Computed values

r²SCAN+rVV10 with HSE06 band edges gives the point defect Mo<sub>i</sub> in indium phosphide (InP) (remark: a lower state may be missing; less sure for a partly filled d or f shell) a transition level ε(+1/+2) measured from the VBM of 0.56 eV and a transition level ε(+1/+2) measured down from the CBM of 0.86 eV.
G0W0@r²SCAN + r²SCAN relaxation energies gives Re on C's site in 3C-SiC in F-43m (remark: spin-orbit coupling matters here, and is left out; less sure for a partly filled d or f shell; an unsure finite-size correction; not converged with the cell's size; not checked against measurements) a transition level ε(+2/+3) measured from the VBM of 0.31 eV.
DFT-HSE06 predicts that interstitial Te inside the layer of free-standing monolayer GaTe (remark: the same atoms are lower as another defect; such values missed their lab check) has a transition level ε(0/+1) measured from the VBM of -0.05 eV, a transition level ε(0/+1) measured down from the CBM of 2.22 eV, a defect level ε(+1/0) with respect to the vacuum level of -5.78 eV, a transition level ε(-2/0) measured from the VBM of 2.25 eV, a transition level ε(-2/0) measured down from the CBM of -0.08 eV and a defect level ε(0/-2) with respect to the vacuum level of -3.48 eV.
DFT-HSE06 predicts that a free-standing 1T-HfSe<sub>2</sub> monolayer with one Hf atom replaced by vanadium (remark: a charge is only barely stable; such values missed their lab check) has a transition level ε(-2/-1) measured from the VBM of 1.35 eV, a transition level ε(-2/-1) measured down from the CBM of 0.01 eV and a defect level ε(-1/-2) with respect to the vacuum level of -4.79 eV.
DD-RSH-CAM predicts that the point defect S<sub>O</sub> in tetragonal zirconia has a transition level ε(0/+2) measured from the VBM of 3.21 eV and a transition level ε(0/+2) measured down from the CBM of 3.45 eV.
DD-r²SCAN gives the point defect Hg<sub>Si</sub> in α-quartz silica in P3<sub>2</sub>21, trigonal (net spin 1 μB at charge -1 and 0 μB at charge -2, in a metastable form at charge -2) a transition level ε(-2/-1) measured from the VBM of 5.60 eV and a transition level ε(-2/-1) measured down from the CBM of 4.98 eV.
DD-RSH-CAM predicts that B on Dy's site in Dy2O3 in Ia-3 (on the 8a site with 6 O neighbours at a mean 2.28 Å) (remark: the host's gap may be too wide; 4f levels left out) has a transition level ε(0/+1) measured from the VBM of 2.22 eV, a transition level ε(0/+1) measured down from the CBM of 4.52 eV, a transition level ε(-1/0) measured from the VBM of 5.97 eV and a transition level ε(-1/0) measured down from the CBM of 0.77 eV.
DFT-r2SCAN gives the point defect Cr<sub>Hf</sub> in monoclinic hafnium oxide in P2<sub>1</sub>/c, monoclinic (in its lowest form at each charge) (remark: not checked against measurements) a transition level ε(-2/-1) measured from the VBM of 4.09 eV, a pressure coefficient of the (-1/-2) charge transition level with respect to the valence band edge of 37 meV/GPa and a d[E<sub>C</sub> − ε(-1/-2)]/dP of -31 meV/GPa.
dielectric-dependent range-separated hybrid r²SCAN gives the V-on-Mo substitutional defect in freestanding 1L-MoS<sub>2</sub> (2H, biaxial strain ε = +4%) (remark: depends on the cell's size; a charge is only barely stable; such values missed their lab check) a transition level ε(0/+1) measured from the VBM of 0.02 eV, a transition level ε(0/+1) measured down from the CBM of 1.74 eV and a defect level ε(+1/0) with respect to the vacuum level of -6.35 eV.
r²SCAN+rVV10 predicts that W–Se divacancy in freestanding monolayer 2H-WSe<sub>2</sub> (remark: such values missed their lab check) has a transition level ε(-2/-1) measured from the VBM of 1.84 eV, a transition level ε(-2/-1) measured down from the CBM of -0.14 eV and a defect level ε(-1/-2) with respect to the vacuum level of -3.50 eV.
HISS predicts that the point defect Va<sub>Si</sub> in β-silicon nitride (net spin 1 μB at charge -3 and 0 μB at charge -4) (remark: an unsure charge correction; this method missed its lab check) has a transition level ε(-4/-3) measured from the VBM of 3.88 eV and a transition level ε(-4/-3) measured down from the CBM of 2.75 eV.
DD-PBE0 on r²SCAN geometries gives an extra In atom in amorphous Si3N4 (mean over cells' lowest sites) (remark: not checked against measurements; a learned potential made the glass; the guest binds to a flaw of the glass in some cells) a transition level ε(+1/+3) measured from the VBM of 1.39 eV.